First-principles data

Task: estimate the HSE06 + transition-state theory with a kT/h prefactor result for a regular Si-N bond near the interface of nitrided SiO2 on the polar faces of 4H-SiC (0.3 Å into the amorphous SiO2 from interface 1, the Si face, (0001), of 4H-SiC against nitrided SiO2, total charge 0, reaction: Si-N + H2 → Si-H + H-N) (remark: one path at one site in one model; more than one step, with one saddle converged; not checked against measurements).
Answer: log₁₀ of the forward reaction rate (s⁻¹) including zero-point energy at 125 °C -12.3, log₁₀ of the forward reaction rate (s⁻¹) including zero-point energy at 400 °C -1.8, base-10 logarithm of the reverse rate constant (s⁻¹) including zero-point energy at 125 °C -1.6 and base-10 logarithm of the reverse rate constant (s⁻¹) including zero-point energy at 400 °C 4.5

Task: estimate the r²SCAN + transition-state theory with a kT/h prefactor result for a Si dangling bond (backed by three Si, a centre of the Pb family) near the interface of Si(110)/SiO2 system (0.9 Å into the Si from interface 1, total charge 0, reaction: Si• + HF → Si-F + H) (remark: one path at one site in one model; the released atom ends up bonded, not free; not checked against measurements).
Answer: log₁₀ of the forward reaction rate (s⁻¹) including zero-point energy at 125 °C 2.9, log₁₀ of the forward reaction rate (s⁻¹) including zero-point energy at 400 °C 7.2, base-10 logarithm of the reverse rate constant (s⁻¹) including zero-point energy at 125 °C -1.5 and base-10 logarithm of the reverse rate constant (s⁻¹) including zero-point energy at 400 °C 4.6